Computed values

Q: What does DFT (r2SCAN) give for a neutral Bi-on-Cu antisite in Ba1 Bi1 Cu1 in No. 187 (24-atom supercell, referenced to the pure elements)?
A: The formation energy is 0.2 eV.

Q: What does DFT (LDA) give for SnGe3 in R3m?
A: The density of electronic states g(E) within roughly 0.4 eV on either side of the Fermi level is 0.077 states/eV per atom.

Task: estimate the WC result for the Fe1 Ge1 Rh2 (100) surface in No. 139 (d_slab = 7.9 Å).
Answer: work function Φ 4.6 eV

Task: estimate the PET-MAD-S 1.6 (machine-learned potential) result for WMo2Si6 in Fmmm.
Answer: volume 13 Å3/atom